Computed values

## amorphous HfO2 with 6.7 OH per nm², reaction O-H* + ZrCp(NMe2)3 → O-Zr(C5H5)(NMe2)2* + HNMe2 (ZrCp(NMe2)3 = (cyclopentadienyl)tris(dimethylamido)zirconium) at a full inhibitor layer of (dimethylamino)trimethylsilane (bound by SiMe3(NMe2) + H* → SiC3H9* + C2H7N; 2.5 per nm²), 1.19 nm² cell
ωB97M-V//r2SCAN+rVV10 results
remark: not checked against measurements; a surface atom is drawn up, over an unknown barrier; one patch of a glass that a learned potential made; other bonds change too
reaction energy from the separated reactants to the separated products: 0.18 eV

## clean TiN(100), reaction CCTBA → Co2(CO)5(C6H10)* + CO* (CCTBA = dicobalt hexacarbonyl tert-butylacetylene) at a full inhibitor layer of aniline (bound by aniline → C6H6N* + ½ H2; 4.5 per nm²), 1.78 nm² supercell, gas pressure 10 Pa
transition-state theory on rev-vdW-DF2//r2SCAN+rVV10 results
remark: not checked against measurements; from a constrained structure, not a true saddle; the final products' energy is unknown; with estimated vibrations
log₁₀ of the net reaction rate per surface site (s⁻¹) at 150 °C, side reactions ignored: -61.4
log₁₀ of the net reaction rate per surface site (s⁻¹) at 250 °C, side reactions ignored: -50.1
log₁₀ of the net reaction rate per surface site (s⁻¹) at 350 °C, side reactions ignored: -42.4